Simulation summary

Formula & Space group & Theory & Result \\
\hline
Tutton salt Tl$_2$Ni(SeO$_4$)$_2$·6H$_2$O & - & r²SCAN+U & nearest-neighbour H–O distance 0.98 Å; nearest-neighbour Se–O distance 1.64 Å; nearest-neighbour Ni–O distance 2.03 Å; nearest-neighbour Tl–O distance 2.79 Å \\
Rb$_2$Mg$_5$Tl$_3$ & No. 139 & r2SCAN meta-GGA & Im ε$_{inter}$ at ħω = 3 eV 13; Im ε$_{inter}$ at ħω = 5 eV 1.0 \\